Computed values

We ran r2SCAN with a full core hole on an O atom (neighbours In at 2.11 Å (which has 5 O), In at 2.19 Å (6 O), In at 2.31 Å (6 O), In at 2.34 Å (6 O), In at 2.62 Å (6 O); 2.44 Å from the defect) at an O vacancy (charge +2; the missing O was bonded to 3 In; nearest metals In at 2.2 Å, In at 2.3 Å, In at 2.4 Å, In at 3.1 Å and In at 3.2 Å) in In2O3 with an amorphous structure (broadened by 1 eV, energy scale aligned to the experimental peak of ZnO) (remark: such values missed their lab check; a learned potential made the glass) and found that its onset of the O K-edge absorption (where the cross-section reaches 0.25 Mb) is 531.63 eV, its centroid of the O K-edge absorption (over 528 to 548 eV) is 537.99 eV, its peak energy of the O K-edge absorption (1st of 2 peaks) is 533.6 eV and its peak energy of the O K-edge absorption (2nd of 2 peaks) is 538.6 eV. We ran r2SCAN+rVV10 on polar orthorhombic Hf0.5Zr0.5O2 (space group 29) with cation-site Gd at 12.5% and compensating O vacancies on 3.12% of the O sublattice (Hf14Zr14Gd4O62 SQS (one configuration), (111) film strained biaxially by -2%, collective polarization reversal, o-t-o path) (remark: not checked against measurements; the tetragonal structure is distorted; the reversed state isn't stable) and found that its barrier to reach the tetragonal phase is 33.6 meV per formula unit. We ran r2SCAN+rVV10//rev-vdW-DF2 on the reaction Mo(CH2CHCH2)Cp(CO)2* + O* → Mo(CH2CCH2)Cp(CO)2* + OH* on Mo(111) (remark: this method puts whole depositions too far uphill) and found that its reaction energy (each species adsorbed separately) is 0.15 eV. When Y on Hf's site next to interstitial H in HfZrO4 (Pc) (an ordered alloy, in its lowest form at each charge) is calculated with DD-r2SCAN (remark: not checked against measurements), the transition level above valence band (0/-2) is 4.39 eV, the pressure coefficient of the transition level's height above the valence band (0/-2) is 6 meV/GPa and the pressure coefficient of the transition level's depth below the conduction band (0/-2) is 8 meV/GPa.